Calculated properties

With HSE06, we obtain for Pb$_{\mathrm{Cu}}$ (6-fold site) in rhombohedral CaCu$_4$P$_2$ (R$\bar{3}$m) (substituted fraction x = 1/16) a ΔE$_{sub}$ of 2.8 eV. With PBEsol, we obtain for the (010) surface of Bi3AsS3 (P21/m) (6.2 Å film) a work function Φ of 4.6 eV. Calculations on trigonal Ba$_2$PdSn$_6$ (P$\bar{3}$m1) with PET-OMAD-S (machine-learned potential) yield an elastic constant C$_{44}$ of 25.19 GPa, a VRH Poisson's ratio of 0.267, a polycrystalline longitudinal sound velocity of 3.150 km/s, a shear sound speed (polycrystalline) of 1.776 km/s and a Θ$_D$ (elastic) of 193.9 K. Calculations on tetragonal FeRh$_4$AuGa$_2$ (P4/mmm) with PBEsol yield a magnetization M of 0.5 Bohr magnetons per atom. Calculations on the (010) surface of In2AlP3 (Cmc21) (10.5 Å film) with HSE06 yield an ionization potential of 5.5 eV. Calculations on monoclinic Mn$_3$V$_2$PtC$_2$ (Cm) with r2SCAN+rVV10 (remark: doubtful) yield a V/N of 11 Å³ per atom. With r2SCAN-L, we obtain for Mo$_{\mathrm{Ta}}$ (site 2 of 4) in monoclinic ordered Ta$_{0.5}$Nb$_{0.5}$As$_{0.125}$P$_{0.875}$ (Cm) (substituted fraction x = 1/8) (remark: doubtful: it includes the strain energy of another functional's geometry) a ΔE$_{sub}$ of 0.7 eV. Calculations on neutral V$_{\mathrm{P}}$ (site 1 of 3) in orthorhombic ordered GaP$_{0.75}$As$_{0.25}$ (P222$_1$) (vs. pure elements, 32 atoms/cell) with r2SCAN+D3(BJ) yield a formation enthalpy of 3.8 eV. With r2SCAN, we obtain for neutral La$_{\mathrm{i}}$ in monoclinic La$_3$Pt$_4$Zn$_4$ (C2/m) (simulation box of 33 atoms) an electronic DOS in a window of about ±0.4 eV centered on the Fermi energy of 0.523 states/eV per atom. With MACE-MPA-0 (machine-learned potential), we obtain for monoclinic Ba$_2$Hf$_3$O$_8$ (C2/m) a VRH shear modulus G of 39.96 GPa, a Young's modulus (Voigt–Reuss–Hill average) of 106.0 GPa, a VRH Poisson's ratio of 0.327, a polycrystalline longitudinal sound velocity of 4.654 km/s, a shear sound speed (polycrystalline) of 2.360 km/s and a Θ$_D$ (elastic) of 308.1 K. With HSE06, we obtain for the (11$\bar{2}$0) surface of rhombohedral CoAgCu$_2$ (R3m) (3.9 Å thick layer) an electronic DOS in a window of about ±0.2 eV centered on the Fermi energy of 0.248 states/eV per atom, a DOS spin polarization near E$_F$ of 4.05 % and a largest single-site spin moment (m$_{max}$) of 2.207 μ_B. With PBEsol, we obtain for the (100) surface of tetragonal V$_2$Pd (P4/nmm) (7.4 Å thick layer) an electronic DOS in a window of about ±0.2 eV centered on the Fermi energy of 1.277 states/eV per atom, a DOS spin polarization near E$_F$ of 1.53 % and a largest single-site spin moment (m$_{max}$) of 0.966 μ_B. Calculations on neutral Cl$_{\mathrm{In}}$ in rhombohedral TlCu$_2$InCl$_6$ (R$\bar{3}$) (simulation box of 40 atoms) with PBEsol yield an average outward movement of the atoms coordinating the defect site of 0.238 Å and a maximum host-atom displacement Δr$_{max}$ of 0.290 Å. Calculations on neutral V$_{\mathrm{As}}$ in orthorhombic In$_4$NP$_2$As (Amm2) (simulation box of 32 atoms) with HSE06 yield a computed E$_{LUMO}$ − E$_{HOMO}$ of 0.000 eV. Calculations on Cd$_{\mathrm{Sc}}$ in pyrochlore Sc$_2$Mn$_2$O$_7$ (substituted fraction x = 1/8) with HSE06 (remark: doubtful: it includes the strain energy of another functional's geometry) yield a ΔE$_{sub}$ of 9.0 eV. Calculations on monoclinic ZnIn$_2$SeS$_3$ (Cm) with HSE06 yield a hole effective mass m$_h$* harmonically averaged over directions of 0.469 m₀ and a formation energy referenced to the P$\bar{4}$2m phases of ZnIn$_2$Se$_4$ and ZnIn$_2$S$_4$ of 2.966 meV atom⁻¹. With HISS, we obtain for the (11$\bar{2}$0) surface of trigonal CsYMnBr$_6$ (P312) (14.0 Å thick layer) an electron affinity of 2.6 eV. With vdW-DF3-opt2, we obtain for the (100) surface of orthorhombic RbBaBr$_3$ (Pmmn) (7.3 Å thick layer) an ionization potential of 5.6 eV. Calculations on neutral V$_{\mathrm{Hg}}$ (site 1 of 4) in trigonal CdHg$_2$Te$_3$ (P3m1) (vs. pure elements, 36 atoms/cell) with PBEsol (remark: doubtful) yield a formation enthalpy of 1.6 eV. Calculations on the (010) surface of orthorhombic Ta$_3$V$_2$Mo$_3$ (Immm) (11.2 Å thick layer) with PBEsol yield a work function Φ of 4.8 eV. Calculations on the (100) surface of orthorhombic ScCuB (Cmcm) (3.4 Å thick layer) with r2SCAN yield a computed energy band gap of 0.0 eV. With PET-OMat-S (machine-learned potential), we obtain for hexagonal LaNi$_2$In (P6$_3$/mmc) a lowest Γ-point phonon frequency excluding acoustic modes (imaginary reported as negative) of 54.86 1/cm. With r2SCAN+rVV10, we obtain for a neutral O interstitial in CdFe2O4 (I41/amd) (28-atom cell) a total magnetization of the cell of 0.000 μ_B and a largest single-site spin moment (m$_{max}$) of 4.025 μ_B. With AM05, we obtain for In$_{\mathrm{Mg}}$ (site 1 of 3) in rhombohedral magnesium telluride (R3m) (substituted fraction x = 1/21) (remark: doubtful: the moment doesn't fit the electron count, so bands are partly filled on this k-mesh) a total magnetization of the cell of 0.749 μ_B and a largest single-site spin moment (m$_{max}$) of 0.171 μ_B. With LDA, we obtain for monoclinic Ir$_3$Se$_2$Te$_4$ (C2/m) an electronic DOS in a window of about ±0.2 eV centered on the Fermi energy of 0.194 states/eV per atom. With r2SCAN, we obtain for LaIrRhAs2 (P4/nmm) a lattice parameter along the a axis of 4.358 Å, a unit-cell parameter c of 9.867 Å, a crystal density of 10.35 g/cm³, a mean nearest-neighbor separation of 2.638 Å and a shortest nearest-neighbor distance of 2.456 Å. With rev-vdW-DF2, we obtain for the (001) surface of monoclinic InHBr (C2/m) (17.9 Å thick layer) a surface energy of 0.2 J/m2. With r2SCAN, we obtain for monoclinic Cs$_3$Bi$_3$S$_3$TeSe$_2$ (Cm) an enthalpy of formation of -0.9 eV per atom. With r2SCAN, we obtain for the (100) surface of BaNiSi (P4/nmm) (6.0 Å film) a mean nearest-neighbor separation of 2.558 Å, a slab thickness between the outermost nuclei of 4.635 Å and a shortest nearest-neighbor distance of 2.207 Å. Calculations on Au3Sn4 (C2/m) with WC yield a computed energy band gap of 0.0 eV. Calculations on Ge substituting for Ga in LaPdGaAl (R3m) (1 in 8) with r2SCAN+SOC (remark: doubtful: it includes the strain energy of another functional's geometry) yield a ΔE$_{sub}$ of -0.3 eV. With HSEsol, we obtain for neutral Sn$_{\mathrm{i}}$ in tetragonal copper iron tin sulphide (P$\bar{4}$2m) (simulation box of 32 atoms) a total magnetization of the cell of 1.999 μ_B and a largest single-site spin moment (m$_{max}$) of 3.447 μ_B.